Within PBEsol ΔSCF on r2SCAN geometries, a Pd dopant on an Al site (Pd(Al)) in wurtzite AlN [P63mc] (charge -3, atom: N with 3 Al at 1.79 to 1.80 Å and 1 Pd at 2.19 Å, 2.2 Å from the defect) (remark: such values missed their lab check) is found to have an E_B(N 1s) − E_B(N 1s, perfect crystal) of -2.46 eV.
Within PBEsol ΔSCF on r2SCAN+rVV10 geometries, an N atom (in C6H14N; bonded to 2 C, and to Ge of the surface) of the adsorbed product of the step Ge-H* + SiH3(NiPr2) → Ge-NiPr2* + SiH4 on Ge(100)-(2×1) with two H atoms per dimer, one at each end (θ = 0.78 nm⁻²) (remark: not checked against measurements; the product may have lower forms) is found to have a chemical shift of the nitrogen 1s binding energy relative to nitrogen bound to 2 C and Si in SiH3(NiPr2) vapour of -1.59 eV.
Within PBEsol ΔSCF on HSE06 geometries, an N atom (bonded to 3 Si at 1.69 to 1.77 Å; 3.5 Å from the defect's centre; 0.7 Å into the amorphous Si3N4 from the interface) at an N vacancy (charge +1; 1.2 Å into the amorphous Si3N4 from the interface) in a stack of Si3N4/Si(111) (remark: atoms' shifts narrowly missed their lab check; one small model of the interface; atoms move off their sites) is found to have an E_B(N 1s, with defect) − E_B(N 1s, same atom without defect) of 0.38 eV, a N 1s chemical shift due to initial-state effects, relative to the same atom in the defect-free system of 0.23 eV and a final-state relaxation contribution to the N 1s BE shift vs. the same atom with no defect of 0.15 eV.
Within HSE06 ΔSCF on r2SCAN+rVV10 geometries, an N atom (in C7H11HfN; bonded to 2 C and Hf; accepting an H bond from O) of the adsorbed product of the step O-Hf(C5H5)(NMe2)2* + H → O-Hf(C5H5)(NMe2)* + HNMe2 (earlier: HfCp(NMe2)3 binds at O-H and loses NMe2 as HNMe2) on α-cristobalite SiO2(101) with 4.9 single silanols per nm² (coverage 0.61 per nm²) (remark: not checked against measurements; the product may have lower forms) is found to have a core-level N 1s binding-energy shift relative to N bonded to 2 C and Hf in gaseous HfCp(NMe2)3, a mean over 3 such atoms of 0.11 eV.
An N atom (bonded to C and W, and to Si of the surface) of intact adsorbed W(NtBu)2(NMe2)2 on beta-Si3N4 (0001) (clean surface) (θ = 0.67 nm⁻²) was studied in HSE06 ΔSCF on r2SCAN+rVV10 geometries (remark: not checked against measurements; the surface is metastable, as it has a lower form; partly dissociated, with a bond stretched by over 18%; less sure, as electrons probably drifted into a level that the hole pulls down), where its core-level N 1s binding-energy shift (relative to N bonded to C and W in gaseous W(NtBu)2(NMe2)2) equals 0.72 eV.
An N atom (in C8H22N2Si; bonded to H, C and Si) of reacted SiH2(NHtBu)2 (turned into C8H23N2Si (with H from the slab, on Ru)) on ruthenium (0001) bearing a complete H adlayer in the fcc positions (θ = 0.63 nm⁻²) was studied in PBEsol ΔSCF on r2SCAN+rVV10 geometries (remark: not checked against measurements; other products may be lower), where its core-level N 1s binding-energy shift (relative to N bonded to H, C and Si in gaseous SiH2(NHtBu)2, after adding the adsorbate-free surface's work function) equals -0.07 eV.
Within PBEsol ΔSCF on r2SCAN+rVV10 geometries, an N atom (bonded to 2 C and Zr, and to Zr of the surface; one of 2 alike) of intact adsorbed Zr(NMe2)4 on clean monoclinic ZrO2(-111) surface (θ = 0.75 nm⁻²) (remark: not checked against measurements; at best metastable, as a reacted form is lower) is found to have a N 1s XPS chemical shift referenced to nitrogen bonded to 2 C and Zr in gaseous tetrakis(dimethylamido)zirconium(IV) of -0.21 eV.
Within HSE06 ΔSCF on r2SCAN+rVV10 geometries, an N atom (bonded to 2 C and Ta, and to Si of the surface; N-C 1.49 to 1.50 Å, N-Ta 2.18 Å, N-surface Si 2.00 Å) of intact adsorbed Ta(NMe2)5 on clean Si(100)-p(2×2) surface with asymmetric dimers (θ = 0.85 nm⁻²) (remark: not checked against measurements; partly dissociated, with a bond stretched by over 18%; at best metastable, as a reacted form is lower) is found to have a core-level N 1s binding-energy shift relative to N bonded to 2 C and Ta in gaseous Ta(NMe2)5, a mean over 5 such atoms of 2.64 eV.